Computed values

formula & symmetry & case & theory & remark & result \\
\hline
elementary step COH* → OH* + C* on Mo$_{3}$Si(110) with Si termination & - & - & rev-vdW-DF2 & this method missed its lab check & activation barrier relative to the adsorbed reactant 0.80 eV \\
gas-phase reaction SiHMe(OEt)2 + H2O → SiH(OH)(OEt)2 + CH4 & - & - & PBE0-D3(BJ) & - & reaction enthalpy change, ΔH$_{rxn}$ (298 K) -104.6 kJ/mol; entropy of reaction at 298 K and 1 bar -11 J/(mol K) \\
reaction SiH2SiH2* → 2 SiH2* on Si/Ti-terminated C54-TiSi2(131) (axes a < b < c) & - & - & harmonic transition-state theory on r²SCAN+rVV10//rev-vdW-DF2 & the same calculation in rev-vdW-DF2 missed its lab check on barriers; the saddle has no imaginary mode on a rigid slab; the barrier may be too low, as DFT didn't follow the whole path & 200 °C forward rate constant, log10(k/s⁻¹) 10.5; 300 °C forward rate constant, log10(k/s⁻¹) 10.9; 400 °C forward rate constant, log10(k/s⁻¹) 11.1; log10 of the reverse rate coefficient in s⁻¹ per surface site at 300 °C, for unit coverages of the reacting species 1.3 \\
methylated a-SiO$_{2}$ slab modeling SiOCH, bearing 2.8 Si-CH$_{3}$ groups and 1.4 OH groups per nm² & - & reaction AsH3 → AsH2* + H* (with the H going to the surface's O, opening one of the surface's Si-O bonds), supercell area 1.45 nm², p$_{gas}$ = 10 Pa & transition-state theory on ωB97M-V//r²SCAN+rVV10 & r2SCAN+rVV10 missed its lab check on sticking probabilities; a lower path may exist; one patch of a glass that a learned potential made; the product can fall back, so it assumes a further step that takes 1 s; the slab may have a lower form; with estimated vibrations & lg(r$_{net}$ / s⁻¹) per site, competing pathways excluded, T = 150 °C -29.4; lg(r$_{net}$ / s⁻¹) per site, competing pathways excluded, T = 250 °C -26.3; lg(r$_{net}$ / s⁻¹) per site, competing pathways excluded, T = 350 °C -24.2; lg(r$_{net}$ / s⁻¹) per site, competing pathways excluded, T = 450 °C -22.7 \\
polar orthorhombic (Pca2_1) ZrO$_{2}$, La on 6.25% of cation sites, Ti on 3.12% of cation sites, compensating O vacancies on 1.56% of O sites & - & zero stress, single Zr$_{29}$La$_{2}$TiO$_{63}$ SQS, homogeneous polarization switching via Pbcm, O ions crossing the cation planes & r²SCAN & the same calculation in r2SCAN+rVV10 missed its lab check; real films switch at far lower fields & intrinsic switching field from the maximum slope of the energy path, forward 13.8 MV/cm; intrinsic switching field from the maximum slope of the energy path, backward 13.0 MV/cm \\
wz-Al$_{0.75}$Sc$_{0.25}$N alloyed with As at an anion fraction of 8.33% & - & σ = 0, single SQS configuration, Al$_{36}$Sc$_{12}$N$_{44}$As$_{4}$ & GGA-PBEsol & - & static dielectric tensor component ε$_{11}$ = ε$_{22}$ at constant strain (3 ∥ c) 11.25; ε$_{33}$^S (static) 16.35 \\
wurtzite Al$_{0.67}$Sc$_{0.33}$N in which Mg replaces 4.17% of the cations and O replaces 4.17% of the anions & - & no applied stress, one SQS realization with cell contents Al$_{30}$Sc$_{16}$Mg$_{2}$N$_{46}$O$_{2}$, uniformly poled (one domain) & r²SCAN & not checked against measurements & e$_{33}$ 2.73 C/m2; e$_{31}$ -0.77 C/m2; e$_{15}$ -0.22 C/m2; e$_{31}$,f -2.65 C/m2 \\
In-Ga-Zn oxide (amorphous, 1:3:6 metal atomic ratio) & - & Ga atom (neighbours O at 1.84, 1.86 and 1.90 Å; H at 1.53 Å; nearest metal Zn at 2.99 Å; 1.53 Å from the defect) at an O vacancy holding two H (charge 0; as two H on metals; the missing O was bonded to 1 In, 1 Ga and 1 Zn; nearest metals Ga at 2.2 Å, Zn at 2.2 Å, In at 2.3 Å, Zn at 3.3 Å and Zn at 3.5 Å) & r²SCAN ΔSCF & not checked against measurements; a learned potential made the glass & Ga 2p core-level binding energy shift relative to the Ga average in the defect-free film -0.25 eV \\
Ti(NH3)CpCl3 adsorbed on N/Ti-terminated TiN(100) & - & - & rev-vdW-DF2 & this method missed its lab check & E$_{form}$ (ref. Ti(s), CH$_{4}$(g), HCl(g), NH$_{3}$(g), H$_{2}$(g)) -1.68 eV \\
gaseous Ge(OH)(Me-amd) & - & name: (N,N'-dimethylacetamidinato)(hydroxo)germanium & ωB97X-D3(BJ) & - & net Hirshfeld charge on the Ge atom 0.26 e; Hirshfeld charge of the hydroxo ligand -0.23 e; Hirshfeld charge on the N,N'-dimethylacetamidinato ligand -0.03 e \\
isolated C atom on suspended monolayer h-BN with one B monovacancy & - & - & RPBE-D3(0) on r²SCAN+rVV10 geometries & r2SCAN+rVV10 missed the one such barrier measured; partly strain, at r2SCAN+rVV10's lattice constant & saddle-point energy for passage through the sheet relative to the isolated atom -13.02 eV \\
Cu at the Σ5 (210)[001] symmetric tilt grain boundary in fcc Rh & - & 1.24 solute atoms per nm² & RPBE & the same calculation in r2SCAN missed its lab check & ΔE$_{seg}$ of the lowest-energy segregation site vs. the most stable bulk Rh site (negative = favourable) -0.20 eV \\
wurtzite zinc oxide & - & V$_\text{O}$ center, charge +2, atom: Zn with 3 O at 1.89 to 1.90 Å, 2.4 Å from the defect & r²SCAN ΔSCF & such values missed their lab check, which had only other elements & Zn 2p core-level shift relative to the perfect crystal 1.69 eV; initial-state contribution to the Zn 2p core-level shift relative to the perfect crystal 1.93 eV; final-state relaxation contribution to the Zn 2p BE shift from the perfect-lattice value -0.24 eV \\
amorphous silicon nitride with 20 at.% incorporated H (SiN:H, simulated as Si$_{44}$N$_{62}$H$_{26}$) & - & reaction Si-N + HF → Si-F + H-N of one molecule with one Si-N bond, single reaction site chosen for low E$_{product}$, 1.86 Å bond, first shell of attacked Si: 4 N, of leaving N: 3 Si, θ at N = 120° and 128° relative to the bond & r²SCAN+rVV10 & this method missed its lab check on reaction energies; the glass is a bond-switching model & change in Gibbs free energy on reaction at 1 bar per gaseous species and 25 °C -1.40 eV; change in Gibbs free energy on reaction at 1 bar per gaseous species and 400 °C -0.79 eV; change in Gibbs free energy on reaction at 1 bar per gaseous species and 900 °C 0.00 eV \\
clean Mo(110) & - & reaction Mo(CO)6 → Mo(CO)5* + CO* at a full inhibitor layer of methanesulfonic acid (bound by MeSO3H → CH3SO3* + ½ H2; 5.9 per nm²), less one molecule per cell,, supercell area 1.54 nm², p$_{gas}$ = 10 Pa & transition-state theory on r²SCAN+rVV10 & not checked against measurements; an unconfirmed saddle; the reference layer relaxed to a lower form; with estimated vibrations & log10(A / s⁻¹) for the reaction from the adsorbed state at 250 °C 9.0; log10 of the forward rate constant from the adsorbed state (s⁻¹) at 250 °C -0.3 \\
Ge & Fd-3m & Tl on Ge's site at the coherent twin boundary on (111), charge -1 & r²SCAN (VASP) & not checked against measurements & E$_{seg}$ at the site nearest the fault plane, negative for binding -0.034 eV \\